- MgHgZn₂Se₄ (space group No. 115), -4.5% (001) biaxial strain: r²SCAN50 (remark: doubtful: differences from other cells or methods may come from unequal k-meshes, smearings or other settings) theoretical smallest direct gap 4.029 eV
- In2TeMoO8 (space group Cmmm): HISS (remark: doubtful) mean electron mass 1.05 electron masses